DFT results

| crystal | symmetry | system | theory | remark | result |
|---|---|---|---|---|---|
| BaCaPt | P4/nmm | (100) surface, 11.8 Å film | DFT (r2SCAN) | - | surface energy 0.45 J/m² |
| Mg4Y5Zn | P4/mmm | - | DFT (r2SCAN) | - | density of states within about 0.4 eV of the Fermi level 0.939 states/eV per atom |
| Mg3Au2Zn4 | C2/m | (010)-oriented surface, 6.4 Å slab | DFT (PBEsol) | - | surface energy 1.06 J/m² |
| TiNbSi | P-62m | (10-10)-oriented surface, 5.9 Å slab | hybrid DFT (HSE06) | - | calculated band gap 0.00 eV |
| Co2Ni | - | (001) film, about 10 Å thick ({100} on the underlying cubic axes), with Fe for the outermost Co | DFT (PBEsol) | - | work function 4.74 eV |
| Ta3Nb3W2C4 | P3m1 | Pb substituting for Ta (site 2 of 3), 1 in 12 | hybrid DFT (HSE06) | - | density of states within about 0.4 eV of the Fermi level 0.280 states/eV per atom |
| Ru2CoCuAl4 | P4mm | (110)-oriented surface, 10.5 Å slab | DFT (r2SCAN) | - | net magnetic moment 0.09 μB per atom |
| Ta2Mo2C3 | C2/m | (010)-oriented surface, 6.2 Å slab | r2SCAN+D3(BJ) | - | work function 3.89 eV |
| potassium tetrabromoplatinate (K2PtBr4) | P4/mmm | Te substituting for Br, 1 out of 16 | r2SCANh | - | calculated widest gap near the Fermi level 1.175 eV; calculated gap between filled and empty levels 1.175 eV; net spin moment of the cell 1 μB |
| Mn2RuSn | F-43m | - | DFT (PBEsol) | doubtful | net magnetic moment 0.50 μB per atom |
| Na2ThAs2 | P-3m1 | neutral Na-site vacancy, 45 atoms/cell | DFT (r2SCAN) | - | mean outward shift of the defect site's first shell of neighbours -0.084 Å; largest shift of a host atom 0.302 Å |
| silicon dioxide (SiO2) | - | film with its surfaces parallel to the (10-11) planes, t ≈ 14 Å, outermost O atoms replaced with S | HISS | - | calculated smallest direct gap 2.897 eV |
| Sc9Al3O2 | P-3m1 | Zn substituting for Al (site 1 of 2), 1 out of 6 | DFT (PBEsol) | - | density of states within about 0.4 eV of the Fermi level 0.824 states/eV per atom |
| MoFe4 | I4/m | (100)-oriented surface, 9.6 Å slab | DFT (PBEsol) | - | work function 4.57 eV |
| YIrZn | P31m | Sc substituting for Y, 1 out of 9 | hybrid DFT (HSE06) | doubtful: it includes the strain energy of another functional's geometry | substitution energy 0.09 eV |
| In2GaP2Sb | I-4m2 | (100)-oriented surface, 8.4 Å slab | SCAN+rVV10 | - | electron affinity 4.07 eV |